Mn3Ni2O8 (space group C2/m) / derived from the RPA on the spins' coupling (on r²SCAN+U's orbitals) / absolute difference in energy between parallel spins and the best other order by the RPA 70 meV per magnetic atom
CsK2CoO2 (space group I4/mmm) / derived from the RPA on the spins' coupling (on r²SCAN+U's orbitals) (remark: too small to rank the orders) / absolute difference in energy between parallel spins and the best other order by the RPA 2.9 meV per magnetic atom
MnBa2F6 (space group P-3m1) / derived from the RPA on the spins' coupling (on r²SCAN+U's orbitals) (remark: too small to rank the orders) / absolute difference in energy between parallel spins and the best other order by the RPA 0.4 meV per magnetic atom
monoclinic nickel tungstate / derived from the RPA on the spins' coupling (on r²SCAN+U's orbitals) / absolute difference in energy between parallel spins and the best other order by the RPA 7.3 meV per magnetic atom
rhombohedral bismuth ferrite (space group R3c) / derived from the RPA on the spins' coupling (on r²SCAN+U's orbitals) / absolute difference in energy between parallel spins and the best other order by the RPA 190 meV per magnetic atom
wolframite-type nickel molybdate / derived from the RPA on the spins' coupling (on r²SCAN+U's orbitals) / absolute difference in energy between parallel spins and the best other order by the RPA 10 meV per magnetic atom
thortveitite-type manganese pyrophosphate / derived from the RPA on the spins' coupling (on r²SCAN+U's orbitals) (remark: too small to rank the orders) / absolute difference in energy between parallel spins and the best other order by the RPA 2 meV per magnetic atom